tetragonal aluminum orthophosphate in I4̄ / r²SCAN / minimum Grüneisen parameter of zone-center modes above 50 cm⁻¹: -0.25 / −∂ln ω/∂ln V of the highest-frequency phonon at Γ: -0.25 / frequency shift per unit pressure of the highest Gamma-point phonon: -14.92 cm⁻¹ per GPa / maximum phonon frequency ω_max at the Gamma point (no NAC): 1118 cm⁻¹ / pressure derivative of the highest Raman-active phonon frequency: -14.92 cm⁻¹ per GPa / bulk modulus from hydrostatic compression: 19 GPa